PET-MAD-S 1.6 (machine-learned potential) run on MgMoO4 [I41/a] (remark: without LO-TO splitting) finished: highest-frequency Γ mode without LO–TO splitting = 855 cm⁻¹
r²SCAN run on Y3AlN [Pm-3m, cubic] (remark: without LO-TO splitting) finished: highest-frequency Γ mode without LO–TO splitting = 426 cm⁻¹
GFN1-xTB (tight binding) run on Ge7Si5 [Pm, monoclinic] (remark: without LO-TO splitting) finished: highest-frequency Γ mode without LO–TO splitting = 433 cm⁻¹
PBEsol run on ScIn3AlN5 [R3m, rhombohedral] (remark: without LO-TO splitting) finished: highest-frequency Γ mode without LO–TO splitting = 723 cm⁻¹
CHGNet 0.3.0 (machine-learned potential) run on SrNi3O4 [Pm-3n] (remark: without LO-TO splitting) finished: highest-frequency Γ mode without LO–TO splitting = 487 cm⁻¹
PET-MAD-S 1.6 (machine-learned potential) run on CsCaClBr2 [Cmcm, orthorhombic] (remark: without LO-TO splitting) finished: highest-frequency Γ mode without LO–TO splitting = 230 cm⁻¹
MACE-MPA-0 (machine-learned potential) run on CaMnPH [P6_3mc, hexagonal] (remark: not the ground state; without LO-TO splitting) finished: highest-frequency Γ mode without LO–TO splitting = 1201 cm⁻¹
MACE-MPA-0 (machine-learned potential) run on Fe2CoPd [P-6m2, hexagonal] (remark: without LO-TO splitting) finished: highest-frequency Γ mode without LO–TO splitting = 215 cm⁻¹